crystal, symmetry, system, functional, remark, result
CuAl2, I4/mcm, "I migration by the interstitial mechanism, on the way I takes a site of Al and pushes that atom out, at the highest saddle for diffusion along [001], I next to 7 Al and 4 Cu, host Al displaced off the lattice sites", DFT-r2SCAN, -, partial charge on iodine from Bader analysis -0.97 e; iodine atomic volume V from Bader partitioning 28.1 Å3
the gas-phase dissociative ionization e⁻ + HfCp(NMe2) → HfCp + NMe2⁺ + 2 e⁻, -, -, B2GP-PLYP-D3(BJ)//ωB97X-D3(BJ), "not checked against measurements; spin-contaminated; a ground state's spin is unsure; the ion is taken intact, though it has a lower isomer", thermodynamic threshold energy at 0 K 12.78 eV
surface-bound C2H5 on aluminum-terminated RuAl(100), -, -, rev-vdW-DF2, -, "net Bader charge of the adsorbate -0.80 e; work-function difference between the surface with and without the adsorbate, one adsorbate per 1.07 nm² 0.29 eV; highest adsorbate normal-mode frequency (harmonic approximation) 2955 cm-1"
monoclinic ZrO2(001) with a bridging hydroxyl coverage of 7.5 OH/nm², -, "reaction O-H* + ZrCp(NMe2)3 → O-Zr(C5H5)(NMe2)2* + HNMe2 (first ligand exchange), 1.07 nm² surface cell", r²SCAN+rVV10, not checked against measurements; includes a rearrangement after desorption, desorption energy of the gas-phase product -0.21 eV
amorphous InGaZnO4 of low density (5.53 g/cm³), -, "O atom (bonded to 1 In, 1 Ga and 2 Zn at 1.83 to 2.19 Å), defect-free, quenched sample 8", r²SCAN with semicore states, such values missed their lab check; a learned potential made the glass, ¹⁷O NMR quadrupolar coupling parameter C_Q -2.27 MHz
BH3 adsorbed on a free monolayer of MoS2, -, "coverage 0.72 per nm², intact", ωB97M-V//r²SCAN+rVV10, "not checked against measurements; counts from the monomer, though the vapour can be largely dimers", binding energy to the surface (negative if bound) -0.65 eV
"Sb-substituted IrSi(011) (Si-terminated, one Si → Sb, site depth 2.7 Å)", -, b < a < c setting, BEEF-vdW on rescaled rev-vdW-DF2 geometries, the same calculation in rev-vdW-DF2 missed its lab check on pure metals, "substitutional impurity formation energy (μ_Sb set by gaseous SbH3 minus 3/2 H2, μ_Si by bulk solid Si) 0.23 eV"
GaPdSc, Pnma, "r2SCAN-relaxed structure, b < a < c", DFT-PBEsol, -, "a-axis ρ₀λ figure of merit in the constant-mean-free-path approximation 9.31 ×10⁻¹⁶ Ω m²; b-axis ρ₀λ figure of merit in the constant-mean-free-path approximation 13.4 ×10⁻¹⁶ Ω m²; resistivity–mean free path product for transport along c, constant-λ approximation 21.2 ×10⁻¹⁶ Ω m²; resistivity times electron mean free path (same λ for all states, from the directional mean of the conductivity) 13.1 ×10⁻¹⁶ Ω m²"